hybrid DFT (HSE06) predicts that a neutral Si-on-Ge antisite defect (SiGe) (14-fold site) in Ge3Si3Ta2W [C2] (27 atoms per supercell) has a DOS within ~0.4 eV of E_F of 0.215 states/eV per atom.
DFT-PBEsol predicts that a neutral missing Pt atom (VPt) (site 2 of 4) in Ca2P3Pt7Sc [I-4m2] (26 atoms per supercell) has a DOS within ~0.4 eV of E_F of 0.349 states/eV per atom.
DFT (LDA) gives a neutral H interstitial (H_i) in C2Ge3 [Imm2] (30 atoms per supercell) a DOS within ~0.4 eV of E_F of 0.084 states/eV per atom.
DFT (LDA) predicts that Fe8Al [I4/mmm] has a DOS within ~0.4 eV of E_F of 1.065 states/eV per atom, an electron spin polarization in an energy window around E_F of -3.87 % and a largest local spin magnetic moment μ_spin of 2.256 Bohr magnetons.
WC gives Nb incorporated on the Ta sublattice (NbTa) (site 1 of 3) in C2MoTa [P3] (site fraction 1/9) a DOS within ~0.4 eV of E_F of 0.321 states/eV per atom.
DFT (r2SCAN) gives B incorporated on the C sublattice (B_C) (next to 3 Ta and 3 V) in C3Ta2TiV [R3m] (site fraction 1/12) (remark: doubtful: the average over energy may be far from the value at the Fermi level itself, and can even change the other way) a DOS within ~0.4 eV of E_F of 0.548 states/eV per atom.
DFT (r2SCAN) predicts that Ga incorporated on the Mo sublattice (Ga_Mo) in MoSe2Te2V [P3m1] (site fraction 1/4) (remark: doubtful) has a DOS within ~0.4 eV of E_F of 0.352 states/eV per atom, an electron spin polarization in an energy window around E_F of 21.75 %, a net spin magnetisation per cell of 4.971 Bohr magnetons and a largest local spin magnetic moment μ_spin of 1.223 Bohr magnetons.
BEEF-vdW predicts that Ta incorporated on the Zr sublattice (TaZr) (next to 2 C and 4 N) in CHf3N3Zr3 [P1] (site fraction 1/9) (remark: doubtful: the cells may differ in a second way, such as a distortion that only some of them made, so their differences needn't come from the stated change) has a DOS within ~0.4 eV of E_F of 0.614 states/eV per atom.
DFT (r2SCAN) predicts that a neutral missing Pt atom (VPt) in FeNi2Pt [I4/mmm] (32 atoms per supercell) has a DOS within ~0.4 eV of E_F of 0.679 states/eV per atom, an electron spin polarization in an energy window around E_F of -58.75 %, a net spin magnetisation per cell of 39.78 Bohr magnetons and a largest local spin magnetic moment μ_spin of 3.321 Bohr magnetons.
HSEsol gives Cu incorporated on the Mg sublattice (CuMg) in MgRhY2 [P4/mmm] (site fraction 1/8) a DOS within ~0.4 eV of E_F of 0.572 states/eV per atom.
HSE12s predicts that Sr incorporated on the Nb sublattice (SrNb) (site 1 of 3) in NbSe2 (niobium diselenide) [P-6m2] (site fraction 1/12) has a DOS within ~0.4 eV of E_F of 0.564 states/eV per atom.
SCAN+rVV10 gives C5Ta2Ti2V [Cm] a DOS within ~0.4 eV of E_F of 0.320 states/eV per atom.
DFT-PBEsol predicts that C5Hf2Ti6 [Cm] has a DOS within ~0.4 eV of E_F of 0.492 states/eV per atom.
DFT-PBEsol predicts that Ge3Mg6Si [Amm2] has a DOS within ~0.4 eV of E_F of 0.297 states/eV per atom and a ΔH_mix relative to Mg3Si2 (P4/mbm) and Mg3Ge2 (P4/mbm) of 1.955 meV/atom.
DFT-PBEsol predicts that Cr2P2Sr [I4/mmm] has a DOS within ~0.4 eV of E_F of 0.690 states/eV per atom and a largest local spin magnetic moment μ_spin of 1.346 Bohr magnetons.
SOGGA predicts that MgO4Ru [P2/c] has a DOS within ~0.4 eV of E_F of 0.632 states/eV per atom.
rev-vdW-DF2 gives Ru35Zr [P-6m2] a DOS within ~0.4 eV of E_F of 0.841 states/eV per atom.
rev-vdW-DF2 gives Sn incorporated on the Nb sublattice (SnNb) (site 2 of 4) in IrNb6W [Amm2] (8.33% Sn substitution) a DOS within ~0.4 eV of E_F of 0.767 states/eV per atom.
r²SCAN+SOC predicts that a neutral Y-on-Zn antisite defect (YZn) in LaRu2YZn [Imm2] (30 atoms per supercell) has a DOS within ~0.4 eV of E_F of 0.696 states/eV per atom.
MS-PBEl predicts that Fe2Ti3Zn [P4/mmm] has a DOS within ~0.4 eV of E_F of 0.454 states/eV per atom.
SG4 gives O incorporated on the N sublattice (ON) in CHf2NZr2 [Cmmm] (site fraction 1/4) a DOS within ~0.4 eV of E_F of 0.522 states/eV per atom.
DFT (LDA) gives a neutral Hf-on-Zr antisite defect (HfZr) in HfN3TiZr [P2/m] (24 atoms per supercell) a DOS within ~0.4 eV of E_F of 0.345 states/eV per atom.
r²SCAN+D3(BJ) predicts that Ga substituting for Nb in AlB2-type NbB2 [P6/mmm] (6.25% Ga) has a DOS within ~0.4 eV of E_F of 0.320 states/eV per atom.
DFT-PBEsol gives a neutral missing Lu atom (VLu) in LuMoO6Ra2 [Fm-3m] (40 atoms per supercell) a DOS within ~0.4 eV of E_F of 0.141 states/eV per atom.